DFT results

formula & symmetry & case & theory & remark & result \\
\hline
ZrTiSe$_{4}$ & #10 & - & PBE+D3(BJ) & - & density of states within about 0.2 eV of the Fermi level 0.214 states/eV per atom \\
rutile-type RhO$_{2}$(100) slab & - & 8.9 Å film & DFT (PBEsol) & - & density of states within about 0.2 eV of the Fermi level 0.865 states/eV per atom \\
Hf3Zr & P-6m2 & (11-20) surface, 4.8 Å film & DFT (PBE) & - & density of states within about 0.2 eV of the Fermi level 1.240 states/eV per atom \\
PtNiGe$_{2}$ & #11 & - & DFT (r2SCAN) & - & density of states within about 0.2 eV of the Fermi level 0.346 states/eV per atom \\
Ta$_{2}$WN$_{3}$ & - & (10-10)-oriented film, about 9 Å thick (on the ordered crystal's own axes) & DFT (PBE) & - & density of states within about 0.2 eV of the Fermi level 0.448 states/eV per atom \\
MoPI & #186 & 2D sheet, 4 layers & DFT (r2SCAN) & - & density of states within about 0.2 eV of the Fermi level 0.371 states/eV per atom \\
CaMn$_{2}$P$_{2}$(11-20) slab & #164 & 3.7 Å film & DFT (r2SCAN) & - & density of states within about 0.2 eV of the Fermi level 0.539 states/eV per atom; spin polarisation near the Fermi level -46.90 %; largest spin moment on one atom 3.208 μB \\
Au$_{5}$Ag & - & (100)-oriented film, about 14 Å thick ({111} on the underlying cubic axes), with Zn for the outermost Au & DFT (PBEsol) & doubtful & density of states within about 0.2 eV of the Fermi level 0.362 states/eV per atom \\
cubic ZrN(001) slab & - & 6.8 Å film & DFT (PBE) & - & density of states within about 0.2 eV of the Fermi level 0.318 states/eV per atom \\
PtPd$_{2}$ & #139 & - & DFT (PBE) & - & density of states within about 0.2 eV of the Fermi level 2.107 states/eV per atom \\
Ni$_{2}$GeSi(110) slab & #25 & 6.8 Å film & DFT (PBEsol) & - & density of states within about 0.2 eV of the Fermi level 0.350 states/eV per atom \\
HfTaC$_{2}$(110) slab & #123 & 6.8 Å film & BLYP & - & density of states within about 0.2 eV of the Fermi level 0.277 states/eV per atom \\
cuprostibite (Cu$_{2}$Sb) & - & - & vdW-DF2 & - & density of states within about 0.2 eV of the Fermi level 0.292 states/eV per atom \\
PdNi(10-10) slab & #166 & 6.1 Å film & DFT (PBEsol) & - & density of states within about 0.2 eV of the Fermi level 1.611 states/eV per atom; spin polarisation near the Fermi level -72.51 %; largest spin moment on one atom 0.861 μB \\
TiCd(100) slab & #129 & 8.6 Å film & DFT (PBEsol) & - & density of states within about 0.2 eV of the Fermi level 1.050 states/eV per atom \\
vulcanite CuTe & - & 2D sheet, 2 layers & DFT (LDA) & - & density of states within about 0.2 eV of the Fermi level 0.372 states/eV per atom \\